Calculated properties

CuWO₄ in P-1, no. 2, for T = 600 K; r2SCAN; median v_g of heat-carrying phonons along the κ_max direction: 2.4 km s⁻¹; median phonon lifetime (heat-carrying modes, κ_max direction): 5.8 ps
MnGe2F6 in P21/c; r2SCAN+U; Mn-projected ⟨ω_ph⟩: 194 cm-1; Ge-projected ⟨ω_ph⟩: 178 cm-1; F-projected ⟨ω_ph⟩: 262 cm-1
Hg₃AsS₄Cl in P6₃mc, no. 186, negative charge carriers (e⁻); HSE06 + spin-orbit coupling; S (300 K, doping 1e+18 cm⁻³): -435 μV K⁻¹; S (300 K, doping 1e+19 cm⁻³): -240 μV K⁻¹; S (300 K, doping 1e+20 cm⁻³): -74 μV K⁻¹
BaNb2O3(PO4)2 in R-3m, holes; HSE06 + spin-orbit coupling; S (300 K, doping 1e+18 cm⁻³): 743 μV K⁻¹; S (300 K, doping 1e+19 cm⁻³): 544 μV K⁻¹; S (300 K, doping 1e+20 cm⁻³): 347 μV K⁻¹; S (300 K, doping 1e+21 cm⁻³): 152 μV K⁻¹